First-principles data

Measurements on Ta0.5Hf0.5C (alloy, rock salt, Fm-3m) find a density of 13.6 g/cm³ (X-ray diffraction). Calculations on HfTaC2 (space group P4/mmm) with PBEsol yield a lattice parameter a of 3.197 Å, a c-axis lattice parameter of 4.509 Å, a theoretical density of 13.82 g/cm^3, a mean NN distance of 2.254 Å and a smallest interatomic separation of 2.254 Å.